Simulation summary

Cu2MnZn8 (P-1) was studied in r2SCAN, where its largest spin moment within a sphere equals 3.64 μB. Ga2MoO6Sc (C2/c) was studied in r2SCAN+U, where its mean Bader charge (Sc) equals 2.11 e, its mean Bader charge (Ga) equals 1.94 e, its mean Bader charge (Mo) equals 2.00 e and its mean Bader charge (O) equals -1.33 e. SrAu2Ga2 (I4/mmm) was studied in r2SCAN, where its width of hyperbolic range equals 0.00 eV and its mean interband ε2 from 800 to 2500 nm equals 29. Within r2SCAN, Mg3RhY (P21/m) is found to have an electrons per atom (filled shells, Y 4d) of 2.4, a band centre from the Fermi level (filled shells, Y 4d) of -1.94 eV, an electrons per atom (filled shells, Rh 4d) of 8.7 and a band centre from the Fermi level (filled shells, Rh 4d) of -2.31 eV.